Simulation summary

Within rev-vdW-DF2//r2SCAN+rVV10, the reaction Ru(tmm)(CO)3 → Ru(tmm)(CO)2* + CO (Ru(tmm)(CO)3 = tricarbonyl(trimethylenemethane)ruthenium) on amorphous InGaZnO₄ with 6.9 OH per 100 Å² of surface (surface cell area 1.16 nm²) (remark: r2SCAN+rVV10 missed its lab check on barriers; one patch of a glass that a learned potential made; the slab has a lower form) is found to have a barrier height measured from the adsorbed state of 1.64 eV and a transition-state level, with the zero of energy at the separated reactants of 0.92 eV.
The reaction SiH3Cl → SiH3* + Cl* (opening one of the surface's Si-Si bonds) on Si(100)-(2×1):Cl with one Cl per dimer atom (surface cell area 1.18 nm²) was studied in r2SCAN+rVV10 (remark: this method missed its lab check on barriers), where its barrier height measured from the adsorbed state equals 2.88 eV and its transition-state level, with the zero of energy at the separated reactants equals 2.69 eV.
The reaction Si-H* + SiH3(NiPr2) → Si-SiH3* + HNiPr2 (ligand exchange on a hydrogen-ended surface) on Si0.5Ge0.5(100)-(2×1), with one H on each dimer atom (1.22 nm² cell) was studied in r2SCAN+rVV10 (remark: not checked against measurements; a higher saddle may lie on the way; one random arrangement of the alloy), where its ΔE‡ (from the adsorbed state) equals 0.90 eV, its ΔE‡ measured from the infinitely separated reactants equals 0.45 eV, its reverse barrier from an intermediate equals 0.74 eV and its overall energy barrier including desorption (largest rise from any state to a later one) equals 0.90 eV.
The reaction O-H* + HfCp2Me2 → O-Hf(C5H5)2Me* + CH4 (HfCp2Me2 = bis(cyclopentadienyl)dimethylhafnium) on amorphous HfO₂ with 6.7 OH per 100 Å² of surface (surface cell area 1.19 nm²) was studied in HSE06-D3(BJ)//r2SCAN+rVV10 (remark: r2SCAN+rVV10 missed its lab check on barriers; one patch of a glass that a learned potential made), where its barrier height measured from the adsorbed state equals 1.03 eV and its transition-state level, with the zero of energy at the separated reactants equals -0.48 eV.
Within r2SCAN+rVV10, the reaction O-H* + O-AlCl2* → (O)2AlCl* + HCl (later ligand exchange; following O-H* + AlCl3 → O-AlCl2* + HCl; the grafted Al is bonded to one O and one OH of the surface) on amorphous SiO₂ with 4.1×10¹⁴ OH/cm² (1.45 nm² supercell) (remark: this method missed its lab check on barriers; one patch of a glass that a learned potential made) is found to have an activation energy of 1.35 eV.
The reaction N-H* + AlMe3 → N-AlMe2* + CH4 (first ligand exchange) on AlN(101̄0) surface with every top-layer Al capped by one NH₂ and every top-layer N capped by one H (0.93 nm² supercell) was studied in RPBE//r2SCAN+rVV10 (remark: r2SCAN+rVV10 missed its lab check on barriers; a higher saddle may lie on the way; other bonds change too), where its ΔE‡ (from the adsorbed state) equals 0.94 eV, its ΔE‡ measured from the infinitely separated reactants equals 0.76 eV and its reverse barrier from the adsorbed products equals 1.04 eV.
The reaction N-H* + SiHCl3 → N-SiCl3* + H2 (first ligand exchange) on β-Si3N4(0001) with 6.0 NH2 and 6.0 NH per nm² (1.50 nm² cell) was studied in HSE06-D3(BJ)//r2SCAN+rVV10 (remark: r2SCAN+rVV10 missed its lab check on barriers), where its intrinsic activation energy (adsorbed state to transition state) equals 1.28 eV, its energy of the activated complex with the isolated reactants taken as zero equals 0.54 eV, its reverse barrier from the adsorbed products equals 1.81 eV and its overall energy barrier including desorption (largest rise from any state to a subsequent one) equals 1.28 eV.
The ligand transfer O* + SOCl2 → O-SOCl* + Cl*, which hands Cl to a top Ti atom (originally bonded to 5 O) on bare rutile-phase TiO₂(110) slab (1.15 nm² supercell) was studied in ωB97M-V//r2SCAN+rVV10 (remark: not checked against measurements; sensitive to the slab's thickness), where its barrier height measured from the adsorbed state equals 0.50 eV, its relative energy of the transition state, with the separated reactants as zero equals -0.61 eV, its transition-state energy relative to the final state, ETS − EFS equals 1.72 eV and its highest overall barrier between any state and a later state on the energy profile equals 0.50 eV.